[ωB97M-V//ωB97X-D3(BJ)] gas-phase dissociative ionization e⁻ + BCl2(NEtMe) → BCl(NEtMe)⁺ + Cl + 2 e⁻ (remark: not checked against measurements): thermochemical threshold energy at 0 K = 11.37 eV